Calculated properties

Calculations on Fe6 Si1 Zn1 [P4/mmm] (on the lattice of Fe6SnSi) with PBEsol yield a net magnetization of 1.54 Bohr magnetons per atom. Calculations on F6 Ni1 V1 [R$\bar{3}$] (on the lattice of NiWF6) with PBEsol yield a net magnetization of 0.36 Bohr magnetons per atom.